Computed values

cubic Ti2Ir [Fd-3m], +2.4% biaxial strain in the (111) plane, other dimensions held; DFT (r2SCAN); mean distance to the nearest neighbour 2.606 Å; shortest distance from Ir to its first shell of neighbours 2.584 Å; longest distance from Ir to its first shell of neighbours 2.664 Å
rhombohedral ordered InAs0.4Sb0.6 [R3m], on the lattice of Ga5As2Sb3; DFT (r2SCAN); mean distance to the nearest neighbour 2.549 Å; mean distance from the In site to its 4 nearest neighbours 2.583 Å
tetragonal EuPtGe3 [I4mm], +2.25% shear strain between [100] and [001]; DFT (PBEsol); mean distance to the nearest neighbour 2.602 Å; shortest distance from Eu to its first shell of neighbours 3.220 Å; longest distance from Eu to its first shell of neighbours 3.511 Å
triclinic C4H5N3O2 [P1], +2% uniaxial strain along [010], other dimensions held; HSE06+D3; mean distance to the nearest neighbour 1.169 Å; shortest distance from C to its first shell of neighbours 1.079 Å; longest distance from C to its first shell of neighbours 1.413 Å
gamma-molybdenum monocarbide [P-6m2], +5.4% shear strain between [0001] and [11-20]; DFT (r2SCAN); mean distance to the nearest neighbour 2.145 Å; shortest distance from Mo to its first shell of neighbours 2.145 Å; longest distance from Mo to its first shell of neighbours 2.245 Å
Y4AuZn [P4/mmm], +2.4% biaxial strain in the (001) plane, other dimensions held; DFT (r2SCAN); mean distance to the nearest neighbour 3.111 Å; shortest distance from Zn to its first shell of neighbours 3.104 Å; longest distance from Zn to its first shell of neighbours 3.104 Å
Pd10Au2SeS [I4/mmm], +2% uniaxial strain along [001], other dimensions held; DFT (r2SCAN); mean distance to the nearest neighbour 2.579 Å; shortest distance from Se to its first shell of neighbours 2.525 Å; longest distance from Se to its first shell of neighbours 2.525 Å
orthorhombic Mg2PN3 [Cmc2_1], +2.4% uniaxial strain along [010], other dimensions held; hybrid DFT (HSE06); mean distance to the nearest neighbour 1.784 Å; shortest distance from P to its first shell of neighbours 1.618 Å; longest distance from P to its first shell of neighbours 1.688 Å
ZrSnPtTe6 [Cm], on the lattice of TiSnPtTe6; DFT (r2SCAN); mean distance to the nearest neighbour 2.793 Å; mean distance from the Zr site to its 6 nearest neighbours 2.915 Å
hexagonal MgLa2N [P6_3/mmc], on the lattice of MgSc2N; DFT (r2SCAN); mean distance to the nearest neighbour 2.554 Å; mean distance from the La site to its 3 nearest neighbours 2.369 Å
trigonal TiSn2Pt2Se10 [P3m1], +2.4% uniaxial strain along [1-100], other dimensions held; r²SCAN+rVV10; mean distance to the nearest neighbour 2.608 Å; shortest distance from Sn to its first shell of neighbours 2.695 Å; longest distance from Sn to its first shell of neighbours 2.728 Å
tetragonal In2AlSe4 [I-4], +1.5% biaxial strain in the (001) plane, other dimensions held; DFT (r2SCAN); mean distance to the nearest neighbour 2.500 Å; shortest distance from In to its first shell of neighbours 2.615 Å; longest distance from In to its first shell of neighbours 2.850 Å
WRh2Al [P4/mmm], +2% biaxial strain in the (100) plane, other dimensions held; DFT (r2SCAN); mean distance to the nearest neighbour 2.648 Å; shortest distance from W to its first shell of neighbours 2.772 Å; longest distance from W to its first shell of neighbours 2.878 Å
rhombohedral AgNi2IO6 [R3]; DFT (PBEsol) (remark: not the ground state); mean distance to the nearest neighbour 1.992 Å
rhombohedral Mg2PbHg4Te7 [R3m], on the lattice of Mg2CdHg4Te7; hybrid DFT (HSE06); mean distance to the nearest neighbour 2.804 Å; mean distance from the Pb site to its 4 nearest neighbours 3.087 Å
Sc4Pt2PdLi [R-3m], on the lattice of Sc4Pt2PdCu; DFT (r2SCAN); mean distance to the nearest neighbour 2.811 Å; mean distance from the Li site to its 8 nearest neighbours 2.858 Å